{"compound": "a free-standing (111) film of 5 cation layers cut from polar orthorhombic (Pca21) HfO2", "system": "polar axis c, 1×2 cell, with 1 × (OH⁻ added on the positive face and H⁺ added on the negative face) per 90 Å² cell", "method": "r²SCAN+rVV10", "remark": "not checked against measurements; sensitive to the arrangement of H", "vacuum level at the polarization's positive face minus that at its negative face [eV]": -0.91, "change in ionisation energy from the bare film (from the bulk band edge, mean of both faces) [eV]": -0.33}
{"compound": "wurtzite Al0.67Sc0.33N with germanium substituted on 18.8% of cation sites and a compensating cation-vacancy concentration of 6.25% of cation sites", "system": "zero pressure, one Al20Sc16Ge9N48 SQS", "method": "LDA", "longitudinal sound speed along c at open circuit [km/s]": 7.75}
{"compound": "reaction Ni(PF3)4(gas) + 6 SiH2Cl2(gas) ⟶ NiSi2(solid) + 4 SiHCl3(gas) + 4 PF3(gas) + 4 H2(gas)", "method": "ωB97M(2) with measured sublimation enthalpies and rev-vdW-DF2's formation energy of the solid", "remark": "the same calculation in ωB97M-V missed its lab check", "reaction enthalpy at 298 K [eV]": 2.16}
{"compound": "Si dangling bond with back-bonds to two Si and one Ge near the interface between SiO2 and Si0.75Ge0.25(110) pseudomorphic to Si", "system": "0.8 Å into the Si0.75Ge0.25 from interface 2, total charge 0, reaction: Si• + H2 → Si-H + H", "method": "HISS + transition-state theory with a kT/h prefactor", "remark": "one path at one site in one model; the released atom ends up bonded, not free; the same calculation in HSE06 missed its lab check", "log10 of the zero-point-corrected forward rate per second (at 125 °C)": -0.6, "log10 of the zero-point-corrected forward rate per second (at 400 °C)": 5.1, "log10 of the zero-point-corrected reverse rate per second (at 125 °C)": 8.9, "log10 of the zero-point-corrected reverse rate per second (at 400 °C)": 10.8}